Simulation summary

Within HSE06 ΔSCF on r2SCAN+rVV10 geometries, a Br atom (bonded to H, and to Hf of the surface) of intact adsorbed HBr on fluorinated monoclinic HfO2(001) surface with 7.6 bridging F atoms per nm² (adsorbed at a surface density of 0.95 × 10¹⁴ per cm²) (remark: not checked against measurements; one of several forms of this termination; the surface is metastable, as it has a lower form; at best metastable, as a reacted form is lower) is found to have a core-level Br 3d5/2 binding-energy shift (relative to Br bonded to H in gaseous HBr) of -0.34 eV.
the third intermediate in the aqueous cleavage of the Si-O bond of Si(OSi(OH)3)F2-OSi(OH)3 (a cluster model of SiO2) by HF2⁻ (3 further explicit waters, etchant at 1 mol/L, associative path; at this point: adduct) was studied in ωB97M-V/SMD//B3LYP-D4, where its Si-O Wiberg bond order (bond to the leaving group) equals 0.35, its intrinsic atomic orbital charge on the central Si equals 1.97 e and its intrinsic atomic orbital charge on the leaving O equals -0.85 e.
A Ga atom (bonded to 5 O; 3.06 Å from the defect) at interstitial H (charge +1; as a hydroxyl; nearest metals Ga at 2.5 Å, In at 2.6 Å, Ga at 2.6 Å, Ga at 2.7 Å and In at 2.8 Å) in amorphous indium gallium oxide with an atomic In:Ga ratio of 1:5 was studied in r2SCAN meta-GGA (remark: not checked against measurements; a learned potential made the glass; without the cell's charged background, about 0.2 eV higher per unit of positive charge; with the core hole its sign may differ), where its initial-state Ga 1s binding-energy shift (relative to its element's mean in the defect-free film) equals 0.63 eV and its initial-state Ga 1s binding-energy shift (relative to the same atom without the defect) equals 0.15 eV.
Li on W's site in amorphous W50Si20N30 (mean over sites) was studied in PBEsol on r2SCAN geometries (remark: not checked against measurements; a learned potential made the glass; only 1 site gave a value; sites were chosen for an easy hop of the host's atom), where its activation energy of the vacancy hop relative to W's own (barrier difference less binding) equals -1.17 eV.
Within r2SCAN+rVV10, a free-standing (-111) film of 6 cation layers cut from monoclinic (P21/c) ZrO2 (2×1 cell, bare, doped with 2 La for Zr and 1 O vacancy per 89 Å² cell, dopants in the second cation layer) (remark: this method missed its lab check) is found to have a segregation energy from the film's middle (negative if favorable) of -0.157 eV per La.
A Cl atom (in Cl2MoO2; bonded to Mo; one of 2 alike) of reacted MoO2Cl2 (turned into Cl2FMoO2 (with F from the slab, on F and Sn)) on fluorinated (110)-oriented rutile SnO2 with surface F densities of 4.7 nm⁻² (terminal) and 4.7 nm⁻² (bridging) (adsorbed at a surface density of 0.78 × 10¹⁴ per cm²) was studied in r2SCAN ΔSCF on r2SCAN+rVV10 geometries (remark: not checked against measurements; other products may be lower), where its core-level Cl 2p3/2 binding-energy shift (relative to Cl bonded to Mo in gaseous MoO2Cl2) equals -1.90 eV, its initial-state part of the Cl 2p3/2 shift (relative to Cl bonded to Mo in gaseous MoO2Cl2) equals -0.59 eV and its final-state (screening) part of the Cl 2p3/2 shift (relative to Cl bonded to Mo in gaseous MoO2Cl2) equals -1.31 eV.
Within r2SCAN meta-GGA, the H_i–N_S pair in tungstenite (S2W) (space group P63/mmc) (2H polytype, at the measured lattice, charge 0, C3v symmetry, local vibrational mode: the highest of 4, mainly a stretch of N-H) is found to have a harmonic wavenumber of 3465 cm-1, a harmonic wavenumber (D in place of the defect's H) of 2537 cm-1 and a harmonic wavenumber (¹⁵N in place of ¹⁴N at the defect's N) of 3458 cm-1.
Within optB86b-vdW, a HfS2 bilayer with antiparallel layers shifting laterally from AbC AcB to AbC BaC stacking order (P⊥ = 2 GPa, sites bottom → top, anions uppercase) (remark: not checked against measurements; this method probably binds layers somewhat too strongly) is found to have a sliding barrier of 22.44 meV per unit cell and a sliding barrier per area of 1.986 meV/Å².
the wet-etch step in which H3PO4 in water breaks the Ta-O bond of the Ta2O5 cluster model TaO(OH)2-OTaO(OH)2 (plus 6 explicit H2O, etchant conc. 1 M, route beginning with attachment of the incoming group to the metal) was studied in r2SCAN-D4/SMD//B3LYP-D4 (remark: this method missed its lab check; in ωB97M-V/SMD it lies below a neighboring minimum, so is no barrier from that side; includes the metal's uptake of water; the metal may hold too few waters; forms with a further bridge, which can be much lower, were left out), where its Gibbs energy of the second transition state relative to the separated reactants (H transfer, 25 °C) equals -116.0 kJ/mol and its Gibbs energy of the third transition state relative to the separated reactants (H transfer, 25 °C) equals -92.0 kJ/mol.
Within PBEsol on rescaled r2SCAN geometries, the O-S pair, with O interstitial and S substituting off-center for Al, in Al (space group Fm-3m) (108-site cell, pair separation 2.79 Å, no common host neighbours, O with 3 and S with 3 Al neighbours) (remark: not checked against measurements; may include binding to the vacancy beside S) is found to have a binding energy (positive if they attract) of 0.034 eV.
N diffusing through the bulk of bcc Ta was studied in RPBE (remark: the same calculation in r2SCAN missed its lab check), where its energy of the substitutional N above the most stable state of N there equals 2.51 eV and its energy of the interstitial N above the most stable state of N there equals 0.00 eV.
the dissociation of adsorbed CH3CH(CH3)OH into adsorbed CH3C(CH3)OH and H on Cl-precovered Rh(111) (6.0 Cl atoms per nm²) (lateral cell area: 1.01 nm²) was studied in harmonic transition-state theory on RPBE//rev-vdW-DF2 (remark: the barrier may be too high, as the path starts above the reactants' lowest state; the barrier may be too low, as DFT didn't follow the whole path; may be too fast, as any rise to the separated fragments isn't counted; the reactant is unbound in this method, so this means little), where its log10 of the forward rate constant in s⁻¹ (200 °C) equals 2.1, its log10 of the forward rate constant in s⁻¹ (300 °C) equals 3.9 and its log10 of the forward rate constant in s⁻¹ (400 °C) equals 5.2.
the gas-phase ligand exchange NiCl2 + SiH3N(CH3)2 → Ni(N(CH3)2)Cl + SiH3Cl was studied in transition-state theory with Eckart tunneling on r2SCAN-D4//ωB97X-D3(BJ) (remark: not checked against measurements; the pair may be trapped as a complex), where its log10 of the rate constant in cm³ molecule⁻¹ s⁻¹ (100 °C, high-pressure limit) equals -14.2, its log10 of the rate constant in cm³ molecule⁻¹ s⁻¹ (200 °C, high-pressure limit) equals -14.2, its log10 of the rate constant in cm³ molecule⁻¹ s⁻¹ (300 °C, high-pressure limit) equals -14.2 and its log10 of the rate constant in cm³ molecule⁻¹ s⁻¹ (400 °C, high-pressure limit) equals -14.1.
layered hexagonal GaN co-doped with 6.25 cat% Zn and 2.08 cat% W, held flat (fully relaxed, single Ga44Zn3WN48 SQS) was studied in HSE06 on r2SCAN+rVV10 geometries (remark: not checked against measurements), where its energy relative to the wurtzite phase equals 430.8 meV per formula unit.
Within rev-vdW-DF2, the surface reaction HCOOH_ads → HCOO_ads + H_ads on Ru(10-15) with 8.9 × 10¹⁴ cm⁻² of preadsorbed CO (lateral cell area: 1.35 nm²) (remark: this method missed its lab check on clean surfaces' barriers; the layer rearranges into a higher form than its reference, and a lower one may exist; the search may have missed a lower arrangement of the layer) is found to have an activation barrier from the adsorbed reactant of 0.54 eV.
Within r2SCAN+rVV10, a C atom (in C5H5Mg; bonded to H, 2 C and Mg; one of 5 alike) of reacted MgCp2 (split into C5H5Mg (on Cu) and C5H5 (on Cu)) on bare Cu(100) slab (adsorbed at a surface density of 0.99 × 10¹⁴ per cm²) (remark: other products may be lower) is found to have a bond length C-H of 1.08 Å, a bond length C-C of 1.42 Å, a bond length C-Mg of 2.35 Å and a height above the adsorbate-free surface's top heavy atom of 4.1 Å.
Within r2SCAN+rVV10, the removal of one surface atom as Si(g) on Si(100)-p(2×2) + 0.8 S/nm², adsorbed on the bare buckled-dimer surface (A = 1.18 nm² per surface cell) (remark: not checked against measurements; an upper bound) is found to have a removal energy (at the easiest site found, with any ligands taken from the surface) of 4.86 eV.
The point defect Au_C in C (space group Fd-3m) (charge 0, spin 3/2, about Td symmetry, nucleus: C with 4 C at 1.49 to 1.56 Å, 2.59 Å from the atom with the most spin, mean of 12 alike) was studied in HSE06 hybrid DFT, where its isotropic ¹³C hyperfine coupling a equals -4.06 MHz, its axial ¹³C hyperfine coupling b (A∥ = a + 2b) equals 0.53 MHz, its net spin on the atom (in its Voronoi cell) equals 0.009 electrons, its net s spin on the atom (in its PAW sphere) equals -0.002 electrons and its net p spin on the atom (in its PAW sphere) equals -0.007 electrons.
Within r2SCAN+rVV10, the etch step (*O)3SiCl + HF(g) + H2O(g) → (*O)2SiClF + *OH + H2O(g) (HF breaking the Si-O back bond, with H2O as the proton's relay) on α-cristobalite SiO2(101) with 4.9 Cl per nm² (1.63 nm² cell) (remark: not checked against measurements; the product is barely a minimum) is found to have a reaction energy (from the separated reactants to the adsorbed products, before desorption) of 0.10 eV.
gaseous Cu(nacnac)(N2) (name: (N,N'-dimethyl-2,4-pentanediiminato)(dinitrogen)copper) was studied in ωB97M-V//ωB97X-D3(BJ), where its N 2p share of the orbital emptied by vertical ionization equals 47 %, its C 2p share of the orbital emptied by vertical ionization equals 44 %, its H 1s share of the orbital emptied by vertical ionization equals 6 % and its root-mean-square radius of the orbital emptied by vertical ionization equals 2.0 Å.
Within HSE06 on r2SCAN geometries, GaP (F-43m) with S on 3.12% of the P sites (7.7×10²⁰ cm⁻³) (periodic array of neutral dopants, at the undoped r2SCAN lattice, no spin-orbit coupling) (remark: not checked against measurements; the sampled k-points may miss some valleys) is found to have a Fermi level above the conduction band edge (undoped host with as many electrons in jellium) of 0.232 eV.
an extra Zr atom in amorphous HfO2 (mean over cells' lowest sites) was studied in DD-PBE0 on r2SCAN geometries (remark: not checked against measurements; a learned potential made the glass; charge or spin leaves the guest in some cells; a charge between them is left out, as it didn't stay on the guest), where its transition level above valence band (+3/+1) equals 4.45 eV.
A Hf atom (in C8H25HfN4; bonded to 4 N, and to O of the surface) of reacted Hf(NMe2)4 (turned into C8H25HfN4 (with H from the slab, on O)) on wurtzite ZnO(10-10) hydroxylated to 3.0 terminal and 3.0 bridging OH plus 3.0 adsorbed H2O per nm² (adsorbed at a surface density of 0.75 × 10¹⁴ per cm²) was studied in PBEsol ΔSCF on r2SCAN+rVV10 geometries (remark: its lab check passed, but had no case like this; its calibration, in a metal, may not carry over; other products may be lower; less sure for a transition metal in a compound), where its core-level Hf 4f7/2 binding energy (from the vacuum level of the adsorbate-free surface, calibrated to one measured line) equals 19.73 eV.
Mg on Al's site next to Zn on Al's site in α-Al2O3 (space group R-3c) (charge -1, spin 1/2, about C1 symmetry, nucleus: Al with 6 O at 1.86 to 1.97 Å, 1.86 Å from the atom with the most spin) was studied in r2SCAN on HSE06 geometries (remark: HSE06, which gave the structure, may spread the hole too far; the isotropic part lacks core polarization), where its isotropic ²⁷Al hyperfine coupling a equals -12.9 MHz and its axial ²⁷Al hyperfine coupling b (A∥ = a + 2b) equals 0.56 MHz.